Calculated properties

rhombohedral Ge3La2S6 (space group R3m, rhombohedral)
functional: rVV10
density of states within about 0.4 eV of the Fermi level: 0.296 states/eV per atom
shear modulus (Hill average): 15.42 GPa
Young's modulus (Hill average): 39.67 GPa
elastic constant C11: 62.67 GPa
elastic constant C12: 27.47 GPa
elastic constant C13: 17.33 GPa

BaCaB2O5 (space group C2)
functional: DFT (r2SCAN)
remark: without LO-TO splitting
highest zone-center phonon: 1344 cm-1

cubic BeZn3Te4 (space group P-43m, cubic), under biaxial strain of -1.5% in the (001) plane
functional: CAM-B3LYP
calculated band gap: 5.17 eV

tetragonal Zr4FeCo (space group I422, tetragonal)
functional: HISS+SOC
density of states within about 0.4 eV of the Fermi level: 0.571 states/eV per atom

rhombohedral ordered CdS0.25Se0.25Te0.5 (space group R3m, rhombohedral)
functional: AM05
remark: doubtful: the gap is so narrow that the bands may be crossed or inverted
calculated smallest direct gap: 0.091 eV

orthorhombic CaLaNi2Si4 (space group Amm2, orthorhombic)
functional: DFT (PBEsol)
density of states within about 0.2 eV of the Fermi level: 0.422 states/eV per atom

tetragonal Ta2Au (space group I4/mcm, tetragonal), lattice fixed to that of Zr2Au
functional: DFT (PBEsol)
resistivity times mean free path, ρλ (along c): 11.12 10⁻¹⁶ Ω m²

ZrSn2Se6 (space group R-3)
functional: rVV10
density of states within about 0.2 eV of the Fermi level: 0.344 states/eV per atom
shear modulus (Hill average): 12.76 GPa
Young's modulus (Hill average): 33.98 GPa
elastic constant C11: 77.76 GPa
elastic constant C12: 29.51 GPa
elastic constant C13: 22.35 GPa

Au5SiP (space group P4/mmm)
functional: BLYP
formation energy: 0.23 eV/atom

cubic CdPb3Se4 (space group Pm-3m, cubic)
functional: PET-OMat-S (machine-learned potential)
formation energy: -0.51 eV/atom

tetragonal Sr2CaO2ClBr (space group I4mm, tetragonal)
functional: DFT (r2SCAN)
volume: 21.2 Å³/atom

trigonal Cd5ZnS4Te2 (space group P3m1, trigonal)
functional: DFT (LDA)
remark: doubtful: it includes the strain energy of another functional's geometry
formation energy: -0.52 eV/atom

trigonal ordered Sc0.5In0.25Ga0.25N (space group P3m1, trigonal), under uniaxial strain of +1.6% in the [0001] direction, other dimensions fixed
functional: DD-r2SCANH
calculated band gap: 2.56 eV

hexagonal Cs2AgAuTe2 (space group P-6m2, hexagonal), under uniaxial strain of +1% in the [0001] direction, other dimensions fixed
functional: BEEF-vdW
remark: without LO-TO splitting
highest zone-center phonon: 116 cm-1

33R-silicon carbide (space group R3m, rhombohedral)
functional: DFT (r2SCAN)
calculated band gap: 2.35 eV
experiment: band gap = 3.0 eV (33R)

IrSb (space group P63/mmc), +3.6% uniaxial strain along [1-100]
functional: DFT (PBEsol)
mean transverse strain: -1.331 %